Calculated properties

HSE06 gives a Si dangling bond (backed by two Si and one O) with added H near the interface of La-doped HfO2/SiO2 on Si(001) (0.4 Å into the Si from interface 4, the lower (001) face of Si against SiO2) (remark: one site in one model; a lower structure may be missing; this method missed its lab check) a H binding energy for a Fermi level at the top of the Si valence band, measured from interstitial H lying 6.5 Å into the Si (positive means bound) of 1.96 eV, an Eb (relative to H_i at 6.5 Å depth in Si, EF = EV + Eg/2 of Si, positive if bound) of 2.78 eV and an energy released on capture of an interstitial H atom from 6.5 Å inside the Si (EC − EF = 0 in Si) of 2.62 eV.